Zr2FeIr2CoAl2 (P-4m2); r2SCAN; density of states within about 0.2 eV of the Fermi level: 0.169 states/eV per atom; spin polarisation near the Fermi level: 61.96 %; largest spin moment on one atom: 1.398 μB
Au4AgCuAl2 (R-3m, No. 166), [11-20]–[1-100] shear strain: +6.75%; LDA; density of states within about 0.2 eV of the Fermi level: 0.258 states/eV per atom
Hf3Te2 (I4/mmm, No. 139), under biaxial strain of +2.4% in the (001) plane, other dimensions fixed; r2SCAN+D3(BJ); density of states within about 0.2 eV of the Fermi level: 0.486 states/eV per atom; energy relative to the unstrained cell: 19.97 meV/atom; mean in-plane stress, positive in tension: 5.003 GPa
ZrPt2Se4Te2 (P3m1, No. 156); LDA; density of states within about 0.2 eV of the Fermi level: 0.255 states/eV per atom